Calculated properties

Within r²SCAN, double perovskite Sr$_{2}$ScNbO$_{6}$ in No. 14 is found to have an atomic volume of 13.1 A^3/atom.
monoclinic KNaZn$_{2}$H$_{2}$Te$_{2}$ in No. 11 was studied in r2SCAN+rVV10, where its bulk modulus B equals 16 GPa.